Computed values

alpha-alumina (space group R-3c), substitutional C on the Al site adjacent to substitutional Y on the Al site (CAl–YAl), charge state +1 / DFT (r2SCAN) (remark: such values missed their lab check) / initial-state ΔBE(O 1s) vs. defect-free crystal (single atom at r = 1.1 Å from defect center): 3.00 eV / initial-state ΔBE(O 1s) vs. defect-free crystal (single atom at r = 1.8 Å from defect center): -1.25 eV / initial-state ΔBE(O 1s) vs. defect-free crystal (single atom at r = 2.0 Å from defect center): 2.99 eV / initial-state ΔBE(O 1s) vs. defect-free crystal (single atom at r = 2.3 Å from defect center): 0.29 eV / initial-state ΔBE(O 1s) vs. defect-free crystal (single atom at r = 2.5 Å from defect center): -0.62 eV / initial-state ΔBE(O 1s) vs. defect-free crystal (single atom at r = 2.7 Å from defect center): 3.02 eV
β-gallium oxide (space group C2/m), substitutional S on the O site adjacent to a Ga vacancy (SO–VGa), charge -3, on the Ga site with 4 O at 1.84–1.87 Å, the Ga site with 4 O at 1.84–1.87 Å, the Ga site with 4 O at 1.84–1.87 Å and the O site with 3 Ga at 1.84–1.94 Å / DFT (r2SCAN) (remark: such values missed their lab check) / O 1s binding energy shift from the defect-free crystal in the initial-state approximation, for one atom 1.6 Å from the defect centre (lower value of 2 site types at this distance): -1.45 eV / mean O 1s BE shift vs. defect-free bulk in the initial-state approximation (2 atoms 1.6 Å from the defect centre, higher-valued of 2 groups at this distance): -0.78 eV / initial-state ΔBE(O 1s) vs. defect-free crystal (single atom at r = 2.5 Å from defect center): -1.48 eV / initial-state O 1s core-level binding-energy shift relative to the perfect crystal, averaged over 2 atoms 2.6 Å from the defect center: -1.25 eV / initial-state ΔBE(O 1s) vs. defect-free crystal (single atom at r = 2.8 Å from defect center): -1.50 eV / initial-state ΔBE(O 1s) vs. defect-free crystal (single atom at r = 3.4 Å from defect center): -1.53 eV
HfZrO4 (space group Pc), Sr on Hf's site next to Sr on Hf's site, polar orthorhombic phase, Hf and Zr in alternate (001) planes, charge -2 / DFT (r2SCAN) (remark: such values missed their lab check) / initial-state ΔBE(O 1s) vs. defect-free crystal (single atom at r = 1.5 Å from defect center): 2.38 eV / initial-state ΔBE(O 1s) vs. defect-free crystal (single atom at r = 2.0 Å from defect center): -0.61 eV / initial-state ΔBE(O 1s) vs. defect-free crystal (single atom at r = 2.3 Å from defect center): -0.79 eV / initial-state ΔBE(O 1s) vs. defect-free crystal (single atom at r = 2.7 Å from defect center): 2.36 eV / initial-state ΔBE(O 1s) vs. defect-free crystal (single atom at r = 2.8 Å from defect center): -0.69 eV / initial-state ΔBE(O 1s) vs. defect-free crystal (single atom at r = 2.9 Å from defect center): -0.66 eV
rhombohedral LaAlO3 (space group R-3c), Mg on Al's site next to a vacancy of O, charge -1 / DFT (r2SCAN) (remark: such values missed their lab check) / initial-state O 1s core-level binding-energy shift relative to the perfect crystal, averaged over 4 atoms 2.2 Å from the defect center: -0.37 eV / initial-state ΔBE(O 1s) vs. defect-free crystal (single atom at r = 2.9 Å from defect center): -0.43 eV / initial-state O 1s core-level binding-energy shift relative to the perfect crystal, averaged over 2 atoms 3.3 Å from the defect center: 0.01 eV / initial-state O 1s core-level binding-energy shift relative to the perfect crystal, averaged over 2 atoms 3.5 Å from the defect center: 0.06 eV
monoclinic zirconia (space group P2_1/c), substitutional Ca on the Zr site adjacent to a F interstitial defect (Ca_Zr–F_i), charge state -3 / DFT (r2SCAN) (remark: such values missed their lab check) / initial-state ΔBE(O 1s) vs. defect-free crystal (single atom at r = 2.0 Å from defect center): -1.23 eV / initial-state ΔBE(O 1s) vs. defect-free crystal (single atom at r = 2.1 Å from defect center): -1.11 eV / initial-state ΔBE(O 1s) vs. defect-free crystal (single atom at r = 2.6 Å from defect center): -0.81 eV / initial-state ΔBE(O 1s) vs. defect-free crystal (single atom at r = 2.7 Å from defect center): -0.87 eV / O 1s binding energy shift from the defect-free crystal in the initial-state approximation, for one atom 3.0 Å from the defect centre (lower value of 2 site types at this distance): -0.60 eV / initial-state O 1s core-level shift (CLS, binding-energy scale) from pristine bulk for one atom in the shell 3.0 Å from the defect center, higher in value of the shell's 2 site classes: -0.39 eV